Simulation summary

Q: What does r2SCAN+rVV10 and r2SCAN give for BaSnSeS (P6_3mc)?
A: The average LO phonon energy is 19 meV.